formula & symmetry & case & theory & remark & computed band gap [eV] & experiment \\
\hline
Sr2RuAlO6 & Fm-3m & +1.5% biaxial strain in the (001) plane & HSE06 hybrid DFT & not the ground state & 1.79 & - \\
YPd2Al & #194 & +2.25% shear strain between [11-20] and [1-100] & HSE03 & - & 0.00 & - \\
Ba3ZnN2O & #123 & - & HSE06 hybrid DFT & - & 1.33 & - \\
In4GaP3Sb2 & #160 & +1.6% biaxial strain in the (11-20) plane & r2SCAN meta-GGA & - & 0.00 & - \\
Li2HgBr4 & #121 & - & r²SCAN+D4 & - & 2.86 & - \\
barium hexafluorotitanate (BaTiF6) & #166 & +2.4% uniaxial strain along [11-20], other dimensions held & HLE17 & - & 4.50 & - \\
InAlPAs & #25 & +3% biaxial strain in the (001) plane, other dimensions held & M06-SX & - & 1.61 & - \\
Ca2PI & P-3m1 & - & r2SCAN meta-GGA & - & 1.68 & - \\
RuPdAl2 & #123 & - & HSE06 hybrid DFT & - & 0.00 & - \\
VTa3CN3 & P3m1 & on the lattice of VW3CN3 & GGA-PBEsol & - & 0.00 & - \\
Ag3Au3TaNbS8 & C222 & - & DD-r²SCANH & - & 2.31 & - \\
CsBiS2 & #160 & - & mTASK & - & 2.38 & CsBiS2 (β, CsSbS2 type, P21/c): band gap = 1.43 eV \\
NbTi3C2 & #6 & - & HSEsol & - & 0.00 & - \\
MgYCu4 & #216 & - & HSE06 hybrid DFT & - & 0.00 & - \\
K4AuBr2Cl & #10 & - & optB88-vdW & - & 3.36 & - \\
Au2Sn & #139 & - & HSE12+SOC & - & 0.00 & - \\